Calculated properties

PET-OMat-S (machine-learned potential) gives a neutral vacant chlorine site in novgorodovaite (CaCH2O3Cl) (32-site supercell, all Δμ = 0 relative to the elemental phases) a formation energy of 2.77 eV. PET-OMat-S (machine-learned potential) predicts that a neutral vacant boron site in CuAl2-type Fe2B (supercell of 24 atoms, under boron-rich conditions) has a formation energy of 1.51 eV. PET-OMAD-S (machine-learned potential) predicts that a neutral vacant selenium site (6-fold site) in LiAsSe2 (#12) (32-site supercell, all Δμ = 0 relative to the elemental phases) has a formation energy of 1.17 eV. SevenNet-l3i5 (machine-learned potential) gives a neutral oxygen interstitial defect in MgCu2 Laves phase (supercell of 24 atoms, under copper-rich conditions) a formation energy of -1.79 eV. r2SCAN+D3(BJ) gives a neutral vacant tantalum site in 2Ha-TaSe2 (supercell of 24 atoms, under tantalum-rich conditions) a formation energy of 4.27 eV. PBEsol predicts that a neutral phosphorus self-interstitial in Al3P2As (#156) (-1.2% equibiaxial strain in (0001) ∥ cubic {111}, supercell size: 24 atoms, pure elemental reservoirs) has a formation energy of 3.23 eV. r2SCAN+D3(BJ)-ATM predicts that a neutral vacant titanium site (site 1 of 2) in HfZrTi4N6 (#2) (24-site supercell, all Δμ = 0 relative to the elemental phases) (remark: doubtful: it includes the strain energy of another functional's geometry) has a formation energy of 3.45 eV. PBE gives a neutral vacant oxygen site (next to 2 Hf and 1 Sn) in HfSnO4 (#65) (in-plane biaxial strain of +3%, (001)-oriented ({001} in the tetragonal setting), supercell size 24 atoms, elemental reference states) (remark: doubtful: it includes the strain energy of another functional's geometry) a formation energy of 4.27 eV.